Q: What does r2SCAN+rVV10 give for příbramite (copper antimony diselenide) (#62)?
A: The atomic volume is 23 A^3/atom.

Task: estimate the DFT (r2SCAN) result for Sr2CrOsO5 (I4mm).
Answer: crystallographic density Dx 7.00 g/cc, decomposition energy (negative if stable) 260 meV/atom, cohesive energy 5.45 eV atom⁻¹ and density of states at the Fermi energy 0.02 per eV per atom

Task: estimate the DFT (r2SCAN) result for Gd1 K1 P4 Ru4 (#123).
Answer: K0 81 GPa

Task: estimate the DFT (r2SCAN) result for Hf1 Ni3 (#166).
Answer: atomic volume 13 A^3/atom

Q: What does DFT (PBE) give for Si3 Ta2 Zr3 (#193)?
A: The crystallographic density Dx is 8.33 g/cc, the decomposition energy (negative if stable) is -6 meV/atom, the cohesive energy is 6.85 eV atom⁻¹ and the density of states at the Fermi energy is 0.60 per eV per atom.

Q: What does DFT (r2SCAN) give for Cu1 Ge2 H4 Mn2 O10 (#14)?
A: The formation enthalpy is -1.5 eV atom⁻¹.

Task: estimate the HSEsol result for Cd1 Cs1 In3 P4 (#8).
Answer: formation enthalpy -0.3 eV atom⁻¹

Q: What does DFT (PBE) give for CrIr3 (P63/mmc)?
A: The atomic volume is 14 A^3/atom.

Task: estimate the r2SCAN+U result for Al2 Mn1 Ni1 O6 (#146).
Answer: decomposition energy (negative if stable) 18 meV/atom

Task: estimate the DFT (PBE) result for Au3 Cs4 Pt1 Rb1 (#194).
Answer: atomic volume 48 A^3/atom

Q: What does DFT (PBEsol) give for Cs2AgF6 (Cmcm) (remark: the magnetic order is undecided)?
A: The maximum local moment m_max is 0.35 μ_B, the volume magnetization μ0M is 0.00 T and the E(lowest non-FM order) − E(FM) is 0.0 meV per magnetic atom.

Task: estimate the DFT (PBE) result for Al2 Be1 C2 (#194).
Answer: net magnetic moment μ 0.0 μ_B/atom